DFT results

According to r²SCAN, the (101) facet of PrIrAl4Si2 (space group P4/mmm, No. 123) has a work function Φ of 3.75 eV.
According to the study of a defect in DD-RSH-CAM (with r2SCAN's lattice and size correction), a Fe-for-In substitution in Ag2In2SiS6 (space group Cc, No. 9) has a defect acceptor level above the VBM (DD-RSH-CAM) of 1.32 eV and a min(ET − EV, EC − ET) for the deepest defect level in DD-RSH-CAM of 1.32 eV.
According to r2SCAN+D4, Bi3SbTe6 (space group Cm, No. 8) has a bulk modulus B of 27 GPa.
At the r2SCAN+rVV10 level, the (10-17) facet of NaHoTe2 (space group R-3m, No. 166) shows a γ_surf of 0.49 J m⁻².
According to r2SCAN+rVV10, BaSe3 (barium triselenide) (space group P-421m, No. 113) has an average electron effective mass of 0.57 m_e.
At the r2SCAN+rVV10 level, the (001) facet of Y4PtSe3 (space group I4/mmm, No. 139) shows a γ_surf of 0.89 J m⁻².
According to r²SCAN, the (102) surface of MnNiAl2 (space group P4/mmm) has an E_ads(F) from r2SCAN of -1.585 eV.
At the r2SCAN+rVV10 level, ordered Mg0.4Cd0.2Zn0.4Te (space group C2, No. 5) shows a shear modulus μ of 17 GPa and an E-modulus of 45 GPa.
At the r2SCAN+rVV10 level, Bi2TeBr (space group R-3m, No. 166) shows a mass per unit volume of 7.35 g cm⁻³, an E_hull (compound itself excluded from the hull) of 17 meV/atom and a cohesive energy Ec of 2.66 eV/atom.
At the HSE06 level, Ca5MnO6 (space group C2/m, No. 12) shows a calculated band gap of 4.42 eV.
According to r²SCAN, Hf15TcO32 (space group P1, No. 1) (remark: the magnetic order is undecided) has a largest atom-resolved magnetic moment of 1.67 Bohr magnetons, a net magnetization of 0.06 T and an energy of the lowest non-ferromagnetic order relative to the ferromagnetic state of 0.0 meV per magnetic atom.
According to r2SCAN+rVV10, RhCu2Zn5 (space group P4/mmm, No. 123) has a mass per unit volume of 9.02 g cm⁻³, an E_hull (compound itself excluded from the hull) of 30 meV/atom, a cohesive energy Ec of 3.03 eV/atom and an electronic DOS g(EF) of 0.34 per eV per atom.
According to r2SCAN+rVV10, Ni8Zn (space group P-1, No. 2) has a bulk modulus B of 213 GPa.
At the r²SCAN level, the (20-21) facet of KPd3Hg2 (space group P6/mmm, No. 191) shows a work function Φ of 3.75 eV.
At the r2SCAN+rVV10 level, Sc16O15 (space group R-3m, No. 166) shows a mass per unit volume of 4.56 g cm⁻³, an E_hull (compound itself excluded from the hull) of 66 meV/atom, a cohesive energy Ec of 6.65 eV/atom and an electronic DOS g(EF) of 0.47 per eV per atom.
At the r2SCAN+rVV10 level, Fe3Pd8 (space group C2/m, No. 12) shows a mass per unit volume of 10.87 g cm⁻³, an E_hull (compound itself excluded from the hull) of 7 meV/atom, a cohesive energy Ec of 4.73 eV/atom and an electronic DOS g(EF) of 0.49 per eV per atom.